DFT results

Calculations on a defect pair of titanium at the gallium position and an oxygen self-interstitial in monoclinic Ga2O3 (charge 0, spin 1/2, on the Ga site with 6 O at a mean 2.00 Å, about C1 symmetry, nucleus: Ga with 4 O at 1.83 to 1.90 Å, 2.38 Å from the atom with the most spin) with r2SCAN on HSE06 geometries (remark: this charge is never the stable one; the isotropic part lacks core polarization; in a test radical the isotropic part was over 25% off the all-electron value) yield a gallium-69 contact hyperfine constant of -34.1 MHz and a ⁶⁹Ga anisotropic hyperfine parameter b (A∥ = a + 2b) of -0.82 MHz.
Calculations on C_N near the Al2O3/GaN(0001) interface (4.1 Å into the GaN from interface 1, the Ga face, (0001), of GaN against Al2O3) with r²SCAN (remark: one site in one model; shallow levels aren't counted) yield an equilibrium charge state with EF = E_VBM of GaN of 0.00 e and a stable defect charge state at EF = EC of GaN of -1 e.
With r2SCAN on r2SCAN+rVV10 geometries, we obtain for a C atom (in C5H5FeO3; bonded to H, O and 2 C; one of 2 alike) of the adsorbed product of the step O-Fe(C5H5)* + O3 → O-Fe(C5H5O3)* (earlier: FeCp2 binds at O-H and loses Cp as CpH) on α-cristobalite SiO2(101) surface with 4.9 single silanol groups per nm² (coverage 0.61 per nm²) (remark: the product may have lower forms) an initial-state Bader charge of C (no core hole) of 0.45 e and a highest minus lowest initial-state C 1s core-level shift (CLS) among like atoms of 0.06 eV.
With HSE06 ΔSCF on r2SCAN+rVV10 geometries, we obtain for a Cl atom (in C2H6ClSi; bonded to Si, and to Si of the surface) of reacted SiMe3Cl (split into C2H6ClSi (on C and Si) and CH3 (on Si)) on clean (11-20) surface of the 4H polytype of SiC (coverage 0.93 per nm²) (remark: its lab check passed, but had no case like this; other products may be lower) a Cl 2p3/2 BE (vs. E_vac of the adsorbate-free surface, one-point calibration to experiment) of 205.83 eV.